First-principles data

At the PBEsol (partly with r2SCAN force constants) + T-matrix level, interstitial Mg in zinc-blende InAs (space group F-43m) (charge +2) (remark: not checked against measurements; the defect's scattering is probably a little low; a charged defect's resonance can depend on the cell's size; the host's gap nearly or wholly closes in this functional) shows a ν_res, lowest resonant scattering frequency of phonons, sharp or broad, from phase shifts of 2.2 THz.
At the r2SCAN + T-matrix level, a Cr_In center in Ga1 In1 O4 Zn1 (space group R3m, no. 160) (neutral defect with 3 unpaired electrons, host modeled as ordered) (remark: not checked against measurements; leaves out scattering by the defect's spin or reorientation; the real, disordered material conducts heat much less well) shows a ν_res, lowest resonant scattering frequency of phonons, sharp or broad, from phase shifts of 4.1 THz.